B3LYP-D4/C-PCM with no outer waters gives MgBr(H<sub>2</sub>O)<sub>5</sub>⁺ (aq) (octahedral, S = 0) a O-H bond length of the most positive H of 0.970 Å, a zero-point energy of 319.3 kJ/mol and a coordination number of Mg of 6. r2SCAN+rVV10 with HSE06 band edges predicts that Sn on Sb's site in Al2SbAs (P-4m2) (an ordered alloy, in the growth that favours it most, with chemical potentials relative to the elements of 0 eV for Sn and -0.48 eV for Sb) (remark: not checked against measurements) has a formation energy with Fermi level at valence band top (charge 0) of 1.04 eV, a formation energy with Fermi level at valence band top (charge -1) of 1.67 eV and a formation energy with Fermi level in mid gap of 1.01 eV. DFT-r2SCAN predicts that an O atom (bonded to 3 In and 1 Zn; 2.86 Å from the defect) at an O vacancy (charge +2; the missing O was bonded to 4 In; nearest metals In at 2.1 Å, In at 2.4 Å, In at 2.4 Å, In at 2.7 Å and In at 3.6 Å) in amorphous mixed oxide of indium, gallium and zinc in the atomic proportions 10:1:1 (remark: such values missed their lab check; a learned potential made the glass) has a quadrupole coupling C_Q of ¹⁷O of 2.75 MHz and a field-gradient asymmetry η of 0.49. DFT-HSE06 predicts that a N vacancy paired with a Be atom occupying a Ga lattice site (V<sub>N</sub>–Be<sub>Ga</sub>) in wurtzite gallium nitride (P6<sub>3</sub>mc, hexagonal) (spin state with total moment 0 μB for defect charge +2 and 1 μB for defect charge +1) (remark: one charge is never the lowest (negative U)) has a transition level above valence band (+2/+1) of 1.14 eV and a transition level below conduction band (+2/+1) of 2.07 eV. HSE06-D3//r2SCAN+rVV10 gives Ta(NMe2)5 adsorbed on bare monoclinic HfO2(001) (coverage 0.95 per nm², reacted: split into TaC8H24N4 (on Hf and O) and C2H6N (on Hf), 1 Ta-N bond opened) (remark: not checked against measurements; the clean slab may have lower forms; other products may be lower) a reactive adsorption energy from the gas (negative if exothermic) of -3.17 eV. DFT-HSE06 gives a Cr atom occupying an Al lattice site (Cr<sub>Al</sub>) in alpha-aluminum oxide (charge +2, spin 1/2, about C1 symmetry, nucleus: Cr with 6 O at 1.68 to 1.98 Å, part of the defect and with the most spin) (remark: transition-metal guests' couplings missed their lab check; the orbital term is left out, and may be large) a principal ⁵³Cr hyperfine value (smallest in size) of -0.45 MHz, a principal ⁵³Cr hyperfine value (middle in size) of 5.73 MHz, a principal ⁵³Cr hyperfine value (largest in size) of 80.8 MHz and a core-polarization part of the isotropic ⁵³Cr hyperfine coupling of 65.3 MHz. rev-vdW-DF2 predicts that Hf(NH2)CpCl adsorbed on Hf/N-terminated HfN(100) has a net Bader charge on the adsorbate of -0.43 e, a work function change on adsorption (one adsorbate per 1.03 nm²) of 0.01 eV and a highest harmonic wavenumber of the adsorbate of 3426 cm-1. DFT-PBEsol gives Nb self-diffusion along the Σ3 (112)[1-10] symmetric tilt grain boundary in bcc Nb (remark: the same calculation in r2SCAN missed its lab check; may depend on the cell's width) a migration barrier of the Nb self-interstitial (along [1-10]) of 1.05 eV. HISS gives an In vacancy paired with a Sn atom occupying an In lattice site (V<sub>In</sub>–Sn<sub>In</sub>) in c-indium(III) oxide (first In site 6-coordinate by O, mean 2.18 Å, second In site 6-coordinate by O, mean 2.19 Å, spin-only moments 2 μB (charge +2) and 1 μB (charge +1)) (remark: the host also self-traps holes; such values missed their lab check) a vertical photoionization energy (hole release from charge +2) of 2.39 eV. DFT-PBEsol gives migration of the Hf interstitial in monoclinic zirconium dioxide (path: the lowest for long-range travel along one line, charge +2) (remark: a rival form or path lies close; not checked against measurements) a lowest principal value of the saddle's elastic dipole less the ground state's orientation average (positive if it expands the crystal) of 0.9 eV, a middle principal value of the saddle's elastic dipole less the ground state's orientation average (positive if it expands the crystal) of 11.9 eV and a highest principal value of the saddle's elastic dipole less the ground state's orientation average (positive if it expands the crystal) of 14.3 eV. DFT-r2SCAN gives an O atom (bonded to 1 In, 1 Ga and 1 Zn at 1.82 to 2.18 Å) in amorphous mixed oxide of indium, gallium and zinc in the atomic proportions 1:4:1 (quenched sample no. 5, free of defects) (remark: such values missed their lab check; a learned potential made the glass) a quadrupole coupling C_Q of ¹⁷O of 4.15 MHz and a field-gradient asymmetry η of 0.59. r2SCAN+rVV10//rev-vdW-DF2 gives dissociation of adsorbed Ru(1,3-cyclohexadiene)(CO)<sub>3</sub> into Ru(cyclo[CH<sub>2</sub>CHCHCHCHCH])(CO)<sub>3</sub>* and H* over Ru(10-15) at a precoverage of 5.9 NH per nm² (1.69 nm² cell, chd: 1,3-cyclohexadiene) (remark: the same calculation in rev-vdW-DF2 missed its lab check on clean surfaces' barriers; the layer rearranges into a higher form than its reference, and a lower one may exist; the search may have missed a lower arrangement of the layer; DFT didn't follow the whole path) an energy of the transition state relative to the gas-phase reactant of -1.80 eV. DFT-HSE06 gives interstitial H near the interface of amorphous Al2O3 on ZnO(11-20) (depth 2.3 Å in ZnO from interface 1, O-bonded (1) at charge +1, Zn-bonded (2) at charge -1) (remark: one site in one model; one charge is only metastable; this method missed its lab check) a transition level above valence band of ZnO (+1/0) of 5.27 eV, a transition level below conduction band of ZnO (+1/0) of -2.75 eV, a transition level above valence band of amorphous Al2O3 (+1/0) of 5.01 eV, a transition level below conduction band of amorphous Al2O3 (+1/0) of 0.43 eV, a transition level above valence band of ZnO (+1/-1) of 3.40 eV and a transition level below conduction band of ZnO (+1/-1) of -0.88 eV. RPBE//rev-vdW-DF2 gives the reaction H2O2* → OOH* + H* on Mo(110) precovered with 2.9 (CH3)3CN per nm² (1.75 nm² cell) (remark: only an estimate, as no saddle converged; a reactant or product has no intact minimum) an energy of the transition state relative to the gas-phase reactant of 0.08 eV. r2SCAN ΔSCF gives an O atom (neighbours Ga at 1.85 Å (which has 4 O), Zn at 1.90 Å (4 O), Zn at 1.97 Å (4 O); 3.88 Å from the defect) at interstitial H (charge -1; as H on metal; nearest metals Ga at 1.6 Å, Ga at 2.4 Å, Zn at 3.0 Å, Zn at 3.2 Å and Zn at 3.3 Å) in amorphous Ga-Zn-O with Ga:Zn = 1:2 (remark: not checked against measurements; a learned potential made the glass; usually not the lowest form at this charge; includes a lasting rearrangement of the glass; without the cell's charged background, about 0.2 eV higher per unit of positive charge) a core-level O 1s binding-energy shift (relative to its element's mean in the defect-free film) of -0.40 eV. B3LYP-D4/C-PCM gives the first transition state in the aqueous cleavage of the Si-O bond of Si(OH)2F-OH by F⁻ with NH4⁺ (3 further explicit waters, etchant at 1 mol/L, its parts already together, associative path; at this point: Si-F forms) a Si-O distance (bond to the leaving group) of 1.626 Å, a magnitude of the imaginary frequency of 124 cm-1, a Si-F distance (forming bond) of 2.333 Å and an angle between the forming bond and the bond to the leaving group of 86 degrees.